scalar-relativistic r2SCAN predicts that an isolated Sr⁰–Re⁰ atom pair (energetically most favorable electronic state identified) has a highest occupied molecular orbital (HOMO) energy at r = 0.35 Å of -3.54 eV, a highest occupied molecular orbital (HOMO) energy at r = 0.4 Å of -3.75 eV, a highest occupied molecular orbital (HOMO) energy at r = 0.45 Å of -4.60 eV, a highest occupied molecular orbital (HOMO) energy at r = 0.5 Å of -4.54 eV, a highest occupied molecular orbital (HOMO) energy at r = 0.6 Å of -3.89 eV and a highest occupied molecular orbital (HOMO) energy at r = 0.7 Å of -3.86 eV.
scalar-relativistic r2SCAN gives an isolated Be⁰–Sb⁰ atom pair (energetically most favorable electronic state identified) a highest occupied molecular orbital (HOMO) energy at r = 1.5 Å of -5.77 eV, a highest occupied molecular orbital (HOMO) energy at r = 1.6 Å of -5.51 eV, a highest occupied molecular orbital (HOMO) energy at r = 1.8 Å of -5.10 eV, a highest occupied molecular orbital (HOMO) energy at r = 2 Å of -4.81 eV and a highest occupied molecular orbital (HOMO) energy at r = 2.2 Å of -4.53 eV.
scalar-relativistic r2SCAN predicts that an isolated Mg⁰–Mn⁰ atom pair (energetically most favorable electronic state identified) has a highest occupied molecular orbital (HOMO) energy at r = 2.8 Å of -3.67 eV and a highest occupied molecular orbital (HOMO) energy at r = 3 Å of -3.80 eV.
scalar-relativistic r2SCAN gives an isolated pair of neutral Kr and Os atoms (lowest electronic state found) a highest occupied molecular orbital (HOMO) energy at r = 0.8 Å of -5.78 eV, a highest occupied molecular orbital (HOMO) energy at r = 0.9 Å of -5.64 eV, a highest occupied molecular orbital (HOMO) energy at r = 1 Å of -4.83 eV, a highest occupied molecular orbital (HOMO) energy at r = 1.1 Å of -5.25 eV, a highest occupied molecular orbital (HOMO) energy at r = 1.2 Å of -5.06 eV and a highest occupied molecular orbital (HOMO) energy at r = 1.3 Å of -5.00 eV.
scalar-relativistic r2SCAN predicts that an isolated Se⁰–Kr⁰ atom pair (energetically most favorable electronic state identified) has a highest occupied molecular orbital (HOMO) energy at r = 1.3 Å of -4.39 eV, a highest occupied molecular orbital (HOMO) energy at r = 1.4 Å of -4.56 eV, a highest occupied molecular orbital (HOMO) energy at r = 1.5 Å of -4.72 eV, a highest occupied molecular orbital (HOMO) energy at r = 1.6 Å of -4.87 eV, a highest occupied molecular orbital (HOMO) energy at r = 1.8 Å of -5.10 eV and a highest occupied molecular orbital (HOMO) energy at r = 2 Å of -5.28 eV.
scalar-relativistic r2SCAN gives an isolated Na⁰–K⁰ atom pair (energetically most favorable electronic state identified) a highest occupied molecular orbital (HOMO) energy at r = 2.6 Å of -3.01 eV and a highest occupied molecular orbital (HOMO) energy at r = 2.8 Å of -2.95 eV.
scalar-relativistic r2SCAN gives an isolated pair of neutral Pd and Pt atoms (lowest electronic state found) a highest occupied molecular orbital (HOMO) energy at r = 0.4 Å of -4.58 eV, a highest occupied molecular orbital (HOMO) energy at r = 0.45 Å of -4.38 eV, a highest occupied molecular orbital (HOMO) energy at r = 0.5 Å of -5.09 eV, a highest occupied molecular orbital (HOMO) energy at r = 0.6 Å of -5.90 eV, a highest occupied molecular orbital (HOMO) energy at r = 0.7 Å of -5.56 eV and a highest occupied molecular orbital (HOMO) energy at r = 0.8 Å of -5.33 eV.
scalar-relativistic r2SCAN gives an isolated As⁰–Bi⁰ atom pair (energetically most favorable electronic state identified) a highest occupied molecular orbital (HOMO) energy at r = 1.4 Å of -4.54 eV, a highest occupied molecular orbital (HOMO) energy at r = 1.5 Å of -4.89 eV, a highest occupied molecular orbital (HOMO) energy at r = 1.6 Å of -5.21 eV, a highest occupied molecular orbital (HOMO) energy at r = 1.8 Å of -5.76 eV, a highest occupied molecular orbital (HOMO) energy at r = 2 Å of -6.15 eV and a highest occupied molecular orbital (HOMO) energy at r = 2.2 Å of -6.39 eV.
scalar-relativistic r2SCAN gives an isolated pair of neutral Xe and La atoms (lowest electronic state found) a highest occupied molecular orbital (HOMO) energy at r = 3.75 Å of -2.82 eV.
scalar-relativistic r2SCAN gives an isolated Ga⁰–Cd⁰ atom pair (energetically most favorable electronic state identified) a highest occupied molecular orbital (HOMO) energy at r = 1.3 Å of -5.05 eV, a highest occupied molecular orbital (HOMO) energy at r = 1.4 Å of -4.87 eV, a highest occupied molecular orbital (HOMO) energy at r = 1.5 Å of -4.64 eV, a highest occupied molecular orbital (HOMO) energy at r = 1.6 Å of -4.49 eV, a highest occupied molecular orbital (HOMO) energy at r = 1.8 Å of -4.23 eV and a highest occupied molecular orbital (HOMO) energy at r = 2 Å of -4.01 eV.
scalar-relativistic r2SCAN predicts that an isolated pair of neutral V and In atoms (lowest electronic state found) has a highest occupied molecular orbital (HOMO) energy at r = 1.2 Å of -4.43 eV, a highest occupied molecular orbital (HOMO) energy at r = 1.3 Å of -4.12 eV, a highest occupied molecular orbital (HOMO) energy at r = 1.4 Å of -3.85 eV, a highest occupied molecular orbital (HOMO) energy at r = 1.5 Å of -3.64 eV, a highest occupied molecular orbital (HOMO) energy at r = 1.6 Å of -3.52 eV and a highest occupied molecular orbital (HOMO) energy at r = 1.8 Å of -3.90 eV.
scalar-relativistic r2SCAN gives an isolated P⁰–Xe⁰ atom pair (energetically most favorable electronic state identified) a highest occupied molecular orbital (HOMO) energy at r = 1.2 Å of -3.40 eV, a highest occupied molecular orbital (HOMO) energy at r = 1.3 Å of -3.48 eV, a highest occupied molecular orbital (HOMO) energy at r = 1.4 Å of -3.57 eV, a highest occupied molecular orbital (HOMO) energy at r = 1.5 Å of -3.66 eV, a highest occupied molecular orbital (HOMO) energy at r = 1.6 Å of -3.76 eV and a highest occupied molecular orbital (HOMO) energy at r = 1.8 Å of -3.91 eV.
scalar-relativistic r2SCAN predicts that an isolated pair of neutral Li and Ne atoms (lowest electronic state found) has a highest occupied molecular orbital (HOMO) energy at r = 0.25 Å of -3.69 eV, a highest occupied molecular orbital (HOMO) energy at r = 0.3 Å of -3.49 eV, a highest occupied molecular orbital (HOMO) energy at r = 0.35 Å of -3.35 eV, a highest occupied molecular orbital (HOMO) energy at r = 0.4 Å of -3.25 eV, a highest occupied molecular orbital (HOMO) energy at r = 0.45 Å of -3.14 eV and a highest occupied molecular orbital (HOMO) energy at r = 0.5 Å of -2.99 eV.
scalar-relativistic r2SCAN gives an isolated Fe⁰–Bi⁰ atom pair (energetically most favorable electronic state identified) a highest occupied molecular orbital (HOMO) energy at r = 1.4 Å of -4.65 eV, a highest occupied molecular orbital (HOMO) energy at r = 1.5 Å of -4.38 eV, a highest occupied molecular orbital (HOMO) energy at r = 1.6 Å of -4.63 eV, a highest occupied molecular orbital (HOMO) energy at r = 1.8 Å of -4.39 eV, a highest occupied molecular orbital (HOMO) energy at r = 2 Å of -4.88 eV and a highest occupied molecular orbital (HOMO) energy at r = 2.2 Å of -4.78 eV.
scalar-relativistic r2SCAN predicts that an isolated pair of neutral Na and Co atoms (lowest electronic state found) has a highest occupied molecular orbital (HOMO) energy at r = 1 Å of -3.57 eV, a highest occupied molecular orbital (HOMO) energy at r = 1.1 Å of -2.91 eV, a highest occupied molecular orbital (HOMO) energy at r = 1.2 Å of -2.58 eV, a highest occupied molecular orbital (HOMO) energy at r = 1.3 Å of -3.51 eV, a highest occupied molecular orbital (HOMO) energy at r = 1.4 Å of -3.91 eV and a highest occupied molecular orbital (HOMO) energy at r = 1.5 Å of -4.09 eV.
scalar-relativistic r2SCAN predicts that an isolated F⁰–I⁰ atom pair (energetically most favorable electronic state identified) has a highest occupied molecular orbital (HOMO) energy at r = 1.1 Å of -5.40 eV, a highest occupied molecular orbital (HOMO) energy at r = 1.2 Å of -5.52 eV, a highest occupied molecular orbital (HOMO) energy at r = 1.3 Å of -5.71 eV, a highest occupied molecular orbital (HOMO) energy at r = 1.4 Å of -5.94 eV, a highest occupied molecular orbital (HOMO) energy at r = 1.5 Å of -6.19 eV and a highest occupied molecular orbital (HOMO) energy at r = 1.6 Å of -6.44 eV.
scalar-relativistic r2SCAN gives an isolated neutral Ar–Ar atom pair (energetically most favorable electronic state identified) a highest occupied molecular orbital (HOMO) energy at r = 1.6 Å of -3.06 eV, a highest occupied molecular orbital (HOMO) energy at r = 1.8 Å of -4.92 eV, a highest occupied molecular orbital (HOMO) energy at r = 2 Å of -6.58 eV, a highest occupied molecular orbital (HOMO) energy at r = 2.2 Å of -7.83 eV, a highest occupied molecular orbital (HOMO) energy at r = 2.4 Å of -8.71 eV and a highest occupied molecular orbital (HOMO) energy at r = 2.6 Å of -9.33 eV.
scalar-relativistic r2SCAN predicts that an isolated He⁰–Mo⁰ atom pair (energetically most favorable electronic state identified) has a highest occupied molecular orbital (HOMO) energy at r = 0.3 Å of -4.35 eV, a highest occupied molecular orbital (HOMO) energy at r = 0.35 Å of -4.20 eV, a highest occupied molecular orbital (HOMO) energy at r = 0.4 Å of -4.14 eV, a highest occupied molecular orbital (HOMO) energy at r = 0.45 Å of -4.46 eV, a highest occupied molecular orbital (HOMO) energy at r = 0.5 Å of -4.40 eV and a highest occupied molecular orbital (HOMO) energy at r = 0.6 Å of -4.16 eV.
scalar-relativistic r2SCAN predicts that an isolated pair of neutral Ru and Hg atoms (lowest electronic state found) has a highest occupied molecular orbital (HOMO) energy at r = 2.6 Å of -4.49 eV.
scalar-relativistic r2SCAN predicts that an isolated pair of neutral Mn and Tc atoms (lowest electronic state found) has a highest occupied molecular orbital (HOMO) energy at r = 2 Å of -3.55 eV.
scalar-relativistic r2SCAN predicts that an isolated neutral Rh–Rh atom pair (energetically most favorable electronic state identified) has a highest occupied molecular orbital (HOMO) energy at r = 1.4 Å of -4.11 eV, a highest occupied molecular orbital (HOMO) energy at r = 1.5 Å of -3.52 eV, a highest occupied molecular orbital (HOMO) energy at r = 1.6 Å of -4.00 eV, a highest occupied molecular orbital (HOMO) energy at r = 1.8 Å of -4.72 eV, a highest occupied molecular orbital (HOMO) energy at r = 2 Å of -4.98 eV and a highest occupied molecular orbital (HOMO) energy at r = 2.2 Å of -4.90 eV.
scalar-relativistic r2SCAN predicts that an isolated Zr⁰–In⁰ atom pair (energetically most favorable electronic state identified) has a highest occupied molecular orbital (HOMO) energy at r = 0.7 Å of -3.63 eV, a highest occupied molecular orbital (HOMO) energy at r = 0.8 Å of -3.50 eV, a highest occupied molecular orbital (HOMO) energy at r = 0.9 Å of -3.49 eV, a highest occupied molecular orbital (HOMO) energy at r = 1 Å of -3.48 eV, a highest occupied molecular orbital (HOMO) energy at r = 1.1 Å of -3.44 eV and a highest occupied molecular orbital (HOMO) energy at r = 1.2 Å of -3.94 eV.
scalar-relativistic r2SCAN predicts that an isolated pair of neutral Al atoms (lowest electronic state found) has a highest occupied molecular orbital (HOMO) energy at r = 0.8 Å of -5.44 eV, a highest occupied molecular orbital (HOMO) energy at r = 0.9 Å of -5.34 eV, a highest occupied molecular orbital (HOMO) energy at r = 1 Å of -5.26 eV, a highest occupied molecular orbital (HOMO) energy at r = 1.1 Å of -5.16 eV, a highest occupied molecular orbital (HOMO) energy at r = 1.2 Å of -5.01 eV and a highest occupied molecular orbital (HOMO) energy at r = 1.3 Å of -5.15 eV.
scalar-relativistic r2SCAN gives an isolated S⁰–Sb⁰ atom pair (energetically most favorable electronic state identified) a highest occupied molecular orbital (HOMO) energy at r = 0.6 Å of -3.17 eV, a highest occupied molecular orbital (HOMO) energy at r = 0.7 Å of -2.79 eV, a highest occupied molecular orbital (HOMO) energy at r = 0.8 Å of -2.78 eV, a highest occupied molecular orbital (HOMO) energy at r = 0.9 Å of -2.77 eV, a highest occupied molecular orbital (HOMO) energy at r = 1 Å of -2.81 eV and a highest occupied molecular orbital (HOMO) energy at r = 1.1 Å of -2.88 eV.